Computed values

GaCuBe2Te4 (No. 121) by r2SCAN meta-GGA => elastic constant C13 41.08 GPa, elastic constant C33 87.56 GPa, elastic constant C44 43.68 GPa, Poisson's ratio (Hill average) 0.251, longitudinal speed of sound in a polycrystal 4.316 km/s, transverse speed of sound in a polycrystal 2.488 km/s
AlScMgTe4 (No. 82) by GGA-PBEsol => elastic constant C13 19.16 GPa, elastic constant C33 28.26 GPa, elastic constant C44 12.18 GPa, Poisson's ratio (Hill average) 0.325, longitudinal speed of sound in a polycrystal 2.934 km/s, transverse speed of sound in a polycrystal 1.495 km/s
Al4GaAs4Sb (No. 119) by r2SCAN meta-GGA => elastic constant C13 51.17 GPa, elastic constant C33 108.6 GPa, elastic constant C44 53.21 GPa, Poisson's ratio (Hill average) 0.252, Vickers hardness (empirical estimate) 6.330 GPa, longitudinal speed of sound in a polycrystal 5.532 km/s
CuZn7O8 (No. 123) by GGA-PBEsol => elastic constant C13 159.2 GPa, elastic constant C33 248.4 GPa, elastic constant C44 79.30 GPa, Poisson's ratio (Hill average) 0.349, longitudinal speed of sound in a polycrystal 6.251 km/s, transverse speed of sound in a polycrystal 3.012 km/s
LiHg2TlS4 (I-42m) by PBEsol+D3(BJ) => elastic constant C13 46.75 GPa, elastic constant C33 61.89 GPa, elastic constant C44 18.63 GPa, Poisson's ratio (Hill average) 0.398, longitudinal speed of sound in a polycrystal 3.168 km/s, transverse speed of sound in a polycrystal 1.302 km/s
BaYSe2Cl (P4/mmm) by DFT-LDA => elastic constant C13 15.10 GPa, elastic constant C33 134.9 GPa, elastic constant C44 12.92 GPa, Poisson's ratio (Hill average) 0.295, longitudinal speed of sound in a polycrystal 4.323 km/s, transverse speed of sound in a polycrystal 2.330 km/s
ZnRb2Cl2Br2 (No. 139) by optPBE-vdW => elastic constant C13 13.79 GPa, elastic constant C33 38.83 GPa, elastic constant C44 3.17 GPa, Poisson's ratio (Hill average) 0.343, longitudinal speed of sound in a polycrystal 2.921 km/s, transverse speed of sound in a polycrystal 1.429 km/s
AlWTi2 (No. 123) by DFT-LDA => elastic constant C13 114.1 GPa, elastic constant C33 233.9 GPa, elastic constant C44 86.22 GPa, Poisson's ratio (Hill average) 0.290, longitudinal speed of sound in a polycrystal 5.725 km/s, transverse speed of sound in a polycrystal 3.114 km/s